Calculated properties

According to r2SCAN meta-GGA, Si-site Mn at the Σ11 symmetric tilt grain boundary with (113) boundary plane and [1-10] tilt axis in fluorite CoSi2 (on a Si site at a distance of 1.6 Å from the grain boundary plane, 1 solute atom per 0.94 nm² of boundary) (remark: not checked against measurements) has a segregation energy relative to a substitutional site in bulk CoSi2 (negative = favorable segregation) of -0.52 eV.